{"compound": "normal spinel MgAl2O4", "system": "absolute temperature 600 K", "method": "r²SCAN", "phonon thermal conductivity (κph) [W m-1 K-1]": 15, "lattice thermal conductivity κ_pure of isotopically pure material [W m-1 K-1]": 16, "lattice contribution to the thermal conductivity with 100 nm grains [W m-1 K-1]": 11, "lattice heat diffusivity [mm²/s]": 4.0, "CV/V [MJ/(m³ K)]": 3.91, "mode-heat-capacity-weighted average anharmonic linewidth as a percentage of frequency": 1.9}